DFT results

When tetragonal (P42/nmc) Hf0.5Zr0.5O2 with Ta on 6.25% of the cation sites and N on 3.12% of the anion sites (stress-free, one quasi-random Hf15Zr15Ta2O62N2 cell) is calculated with r²SCAN+rVV10 (remark: this method missed its lab check), the relative energy with respect to the ferroelectric Pca2_1 phase is 51.4 meV per formula unit.